Computed values

According to r²SCAN, the (112̄) face of monoclinic Sr₃UO₆ (tristrontium uranate) [No. 14] has a surface energy σ of 1.05 J/m2.
According to r2SCAN with the coupling to phonons, cubic Ga₃S₄ [No. 227] (spin-orbit: if heavy) has a Sommerfeld coefficient γ (r2SCAN, SOC-corrected where applicable) of 6.12 mJ/(mol K²).